Compound	Method	d_min(B–Ir), adsorbate B to surface Ir [angstrom]	d_min(B–Al), adsorbate B to surface Al [angstrom]	d_min(O–Al), adsorbate O to surface Al [angstrom]	B-O bond length of the adsorbed species [angstrom]
BO on Al/Ir-terminated IrAl(110)	rev-vdW-DF2	1.96	2.25	1.98	1.27